{"compound": "Co3AgCu3", "space_group": "R3m", "method": "MS-PBEl", "remark": "doubtful: it includes the strain energy of another functional's geometry", "formation energy per atom [eV per atom]": 0.10}
{"compound": "tetragonal ZrV2Ga4", "space_group": "I4/mmm, No. 139", "system": "(101) slab, t_film = 4.0 Å", "method": "r²SCAN", "DOS within ~0.2 eV of E_F [states/eV per atom]": 0.943}
{"compound": "rhombohedral Mg4Pd5Bi4", "space_group": "R3m, No. 160", "method": "r2SCAN+SOC", "DOS within ~0.4 eV of E_F [states/eV per atom]": 0.351}
{"compound": "orthorhombic CsCuS4", "space_group": "P212121, No. 19", "system": "Ag substitutional on Cu, 25% Ag-doped", "method": "HSE06", "computed largest energy gap near the Fermi level [eV]": 2.822, "computed energy separation between the highest filled and lowest empty states [eV]": 2.822}
{"compound": "tetragonal Co4Pt5Cu", "space_group": "P4/mmm, No. 123", "method": "HSE06", "remark": "doubtful: it includes the strain energy of another functional's geometry", "formation energy per atom [eV per atom]": -0.41}
{"compound": "trigonal HfZrCTe", "space_group": "P-3m1, No. 164", "method": "PBEsol", "DOS within ~0.4 eV of E_F [states/eV per atom]": 0.253}
{"compound": "Zr3TaSe8", "system": "neutral Se vacancy (site 1 of 4) in a sheet, 36-atom cell, from the pure elements", "method": "PET-OMat-S (machine-learned potential)", "E_f [eV]": 2.23}
{"compound": "monoclinic WMoSSe3", "space_group": "P21/m, No. 11", "system": "two-dimensional (2D) nanosheet, 2 monolayers", "method": "r2SCAN+D3(BJ)", "CBM depth below vacuum [eV]": 3.74}
{"compound": "tetragonal Y8Ti", "space_group": "I4/mmm, No. 139", "method": "PET-MAD-S 1.6 (machine-learned potential)", "remark": "without LO-TO splitting", "ω_max(Γ) [cm⁻¹]": 141}
{"compound": "monoclinic ordered Sn0.1875Ge0.1875Si0.625", "space_group": "Cm, No. 8", "system": "In substitutional on Ge (site 1 of 3), substituted fraction x = 1/6", "method": "r2SCAN+rVV10", "remark": "doubtful: it includes the strain energy of another functional's geometry", "substitution energy E_sub [eV]": 0.77}
{"compound": "Sc2S3", "space_group": "P-3m1", "system": "sheet, 1 layer", "method": "r2SCAN+D3(BJ)", "CBM depth below vacuum [eV]": 5.01}
{"compound": "rhombohedral KClF2", "space_group": "R-3m, No. 166", "system": "(11-20) slab, t_film = 8.6 Å", "method": "HSE06", "computed band gap [eV]": 5.28}
{"compound": "rhombohedral BaCoS2O8", "space_group": "R-3, No. 148", "method": "WC", "highest spin magnetic moment among all atomic sites [μ_B]": 2.568}
{"compound": "TiIrCoAl", "space_group": "P4mm", "system": "(110) surface, 6.4 Å film", "method": "HSE03", "work function φ [eV]": 4.88}
{"compound": "monoclinic K2PuCl6", "space_group": "C2/m, No. 12", "system": "F substitutional on Cl (2-fold site), substituted fraction x = 1/24", "method": "HSE06", "remark": "doubtful", "computed largest energy gap near the Fermi level [eV]": 3.269, "computed energy separation between the highest filled and lowest empty states [eV]": 3.269}
{"compound": "tetragonal Co5Pd", "space_group": "P4/mmm, No. 123", "method": "MEAM (force field)", "G_H [GPa]": 101.5, "Hill-averaged Young's modulus [GPa]": 263.3, "C11 [GPa]": 360.4, "C12 [GPa]": 133.3, "C13 [GPa]": 160.4, "C33 [GPa]": 313.5}